DFT results

When the ligand transfer O* + NbF5 → O-NbF4* + F*, which hands F to a top Al atom (originally bonded to 3 O) on clean surface of amorphous Al2O3 (1.11 nm² cell) is calculated with r2SCAN+rVV10 (remark: one patch of a glass that a learned potential made), the F-Al separation at the saddle point (bond formed in the reaction) is 1.67 angstrom, the Nb-O separation at the saddle point (bond formed in the reaction) is 1.88 angstrom, the niobium-fluorine distance in the transition-state geometry, for the bond that breaks is 3.27 angstrom and the lower bound on the magnitude of the transition-state imaginary frequency is 43 cm^-1.